First-principles data

- low-density a-InGaZnO<sub>4</sub> model with ρ = 5.24 g·cm⁻³, In atom (bonded to 6 O at 2.10 to 2.39 Å), quenched sample no. 7, free of defects: HSE06 on r2SCAN geometries (remark: such values missed their lab check, which had only other elements; a learned potential made the glass) quadrupole coupling constant C_Q of ¹¹⁵In 148 MHz
- a-In-Ga-O (cation ratio In:Ga = 3:1), In atom (bonded to 5 O; 3.82 Å from the defect) at interstitial H (charge -1; as H on metal; nearest metals Ga at 1.7 Å, In at 1.7 Å, Ga at 2.6 Å, In at 2.9 Å and In at 3.4 Å): r2SCAN (remark: such values missed their lab check, which had only other elements; a learned potential made the glass; usually not the lowest form at this charge; includes a lasting rearrangement of the glass) quadrupole coupling constant C_Q of ¹¹⁵In 326 MHz, electric-field-gradient (EFG) asymmetry η 0.13
- In<sub>2</sub>O<sub>3</sub> with an amorphous structure, In atom (bonded to 5 O; 3.10 Å from the defect) at interstitial H (charge +1; as a hydroxyl; nearest metals In at 2.6 Å, In at 2.6 Å, In at 2.7 Å, In at 3.1 Å and In at 3.3 Å): HSE06 on r2SCAN geometries (remark: such values missed their lab check, which had only other elements; a learned potential made the glass) quadrupole coupling constant C_Q of ¹¹⁵In 194 MHz
- amorphous oxide with a metal composition of In:Ga:Zn = 3:1:1, In atom (bonded to 5 O; to 6 O without the defect; 2.49 Å from the defect) at an O vacancy (charge +2; the missing O was bonded to 4 In; nearest metals In at 2.3 Å, In at 2.4 Å, In at 2.5 Å, In at 2.6 Å and In at 3.6 Å): r2SCAN (remark: such values missed their lab check, which had only other elements; a learned potential made the glass) quadrupole coupling constant C_Q of ¹¹⁵In 235 MHz, electric-field-gradient (EFG) asymmetry η 0.45